Task: estimate the DFT (r2SCAN) result for SrMgSbF (P4/nmm).
Answer: one-dimensional r.m.s. amplitude of vibration of strontium atoms at 298 K 0.110 Å, one-dimensional r.m.s. amplitude of vibration of magnesium atoms at 298 K 0.108 Å, one-dimensional r.m.s. amplitude of vibration of antimony atoms at 298 K 0.099 Å and one-dimensional r.m.s. amplitude of vibration of fluorine atoms at 298 K 0.114 Å

Task: estimate the DFT (r2SCAN) result for Mg2HgS3 (Fdd2).
Answer: one-dimensional r.m.s. amplitude of vibration of magnesium atoms at 298 K 0.122 Å, one-dimensional r.m.s. amplitude of vibration of mercury atoms at 298 K 0.158 Å and one-dimensional r.m.s. amplitude of vibration of sulfur atoms at 298 K 0.117 Å

Task: estimate the DFT (r2SCAN) result for Ag2 Ba1 F2 S2 Sr1 (P4mm).
Answer: one-dimensional r.m.s. amplitude of vibration of silver atoms at 298 K 0.154 Å, one-dimensional r.m.s. amplitude of vibration of barium atoms at 298 K 0.093 Å, one-dimensional r.m.s. amplitude of vibration of strontium atoms at 298 K 0.098 Å, one-dimensional r.m.s. amplitude of vibration of sulfur atoms at 298 K 0.103 Å and one-dimensional r.m.s. amplitude of vibration of fluorine atoms at 298 K 0.106 Å

Task: estimate the DFT (r2SCAN) result for hexagonal tantalum diboride.
Answer: one-dimensional r.m.s. amplitude of vibration of tantalum atoms at 298 K 0.053 Å and one-dimensional r.m.s. amplitude of vibration of boron atoms at 298 K 0.059 Å